- CaMg2As2 [P-3m1]: HSE06 formation energy -1.07 eV per atom
- thortveitite-type scandium pyrosilicate: r²SCAN formation energy -3.44 eV per atom
- SrHgSn [P6_3mc]: r2SCAN+rVV10 formation energy -0.67 eV per atom
- NiTiTeO6 [P4_2nm]: r²SCAN formation energy -1.88 eV per atom
- TiRuAs [Ima2]: r²SCAN formation energy -0.80 eV per atom
- Sr2NiCu [P6_3/mmc]: r2SCAN+rVV10 formation energy -0.01 eV per atom
- TiRe3 [P6_3/mmc]: r²SCAN formation energy 0.05 eV per atom
- YScSi2O7 [C2]: r²SCAN formation energy -3.47 eV per atom